Computed values

When the (11-20) facet of YInSn in P3m1, no. 156 (film 11.4 angstroms in thickness) is calculated with vdW-DF-cx (remark: doubtful: it includes the strain energy of another functional's geometry), the specific surface energy is 0.75 J/m^2. When the (110) surface of SrGeF6 in Fm-3m (8.9 Å film) is calculated with DFT-HSE06, the specific surface energy is 0.57 J/m^2. We ran DFT-PBEsol on the (010) facet of TiRu6Si5 in Cmmm, no. 65 (film 18.7 angstroms in thickness) and found that its specific surface energy is 1.84 J/m^2. We ran PET-MAD-S 1.6 (machine-learned potential) on CaRuAsF in P4/nmm, no. 129 and found that its atomic volume is 16.7 Å3/atom. When the (100) surface of LaIr2Ga2 in P4/nmm (8.5 Å film) is calculated with MS-PBEl, the workfunction is 3.84 eV. We ran MVS on a substitutional iron impurity at the silicon site (Fe(Si)) (site 4 of 4) in silicon dioxide in P1, no. 1 (1-in-8 replacement) and found that its M_tot per cell is 4 μ_B and its maximum atom-resolved spin moment is 3.357 μ_B. We ran r2SCAN+rVV10 on the (110) facet of Ti2CrIr in Fm-3m, no. 225 (film 4.3 angstroms in thickness) and found that its average DOS within approximately ±0.2 eV of the Fermi level is 0.833 states/eV per atom, its spin polarization around the Fermi energy is -6.83 % and its maximum atom-resolved spin moment is 3.594 μ_B. When the (001) facet of MnGa12 in Im-3, no. 204 (film 7.5 angstroms in thickness) is calculated with DFT-PBEsol, the avg. NN distance r_NN is 2.637 angstrom, the film thickness (nucleus to nucleus) is 6.379 angstrom and the minimum atomic pair distance r_min is 2.613 angstrom. When the (110) facet of VNiGe in Pnma, no. 62 (film 7.7 angstroms in thickness) is calculated with r2SCAN+rVV10, the workfunction is 4.38 eV. When a neutral missing chlorine atom (V(Cl)) in NaICl2 in R-3m, no. 166 (28-site supercell) is calculated with DFT-PBEsol (remark: doubtful), the M_tot per cell is 0.390 μ_B and the maximum atom-resolved spin moment is 0.092 μ_B. We ran DFT-r2SCAN on a substitutional tellurium impurity at the iodine site (Te(I)) in a sheet of RhClI2 (1-in-16 replacement) (remark: doubtful) and found that its electron affinity χ is 5.07 eV. When Nb3Co in Pm-3n, no. 223 is calculated with DFT-r2SCAN, the average DOS within approximately ±0.4 eV of the Fermi level is 0.934 states/eV per atom.